DFT results

NH3(ads) on Ru(10-15) precovered with cyclopentadienyl (Cp) groups at 1.8 per nm², surface cell area 1.69 nm² by rev-vdW-DF2 -> d(N_ads–Ru_surf), shortest 2.19 angstrom, longest N–H bond in the adsorbed species 1.03 angstrom